Calculated properties

Formula & System & Method & Remark & Result \\
\hline
Si nitride Si-N bond cleavage by HF2⁻ (Si(NH2)3-N(SiH3)2 cluster, aqueous phase) & microsolvated by 3 extra waters, 1 mol/L etchant, associative route, not the most favorable path found & LC-ωPBE-D3(BJ)/SMD//B3LYP-D4 & this method missed its lab check; ωB97M-V's Si-N barriers are far below those from measured etch rates & Δ‡G at 25 °C (greatest increase from the reactants or any preceding local minimum) 86.1 kJ/mol \\
W–O bond cleavage in WO2(OH)-OWO2OH (a cluster model of WO3) by OH⁻ in aqueous solution & no further explicit waters, etchant at 1 mol/L, hydrolysis & ωB97M-V/C-PCM//B3LYP-D4 & this method missed its lab check; the metal has fewer neighbors than in many solids, so may react far more easily than its film; the metal may hold too few waters; with so few waters the separated reactants lie too high, so the etchant seems too reactive; ωB97M-V's barriers on metals are below measured ones; forms with a further bridge, which can be much lower, were left out & Δ‡G at 25 °C (greatest increase from the reactants or any preceding local minimum) 23.2 kJ/mol; lg(k/s⁻¹) per bond from Eyring theory at 25 °C and c(etchant) = 1 mol/L 8.7 \\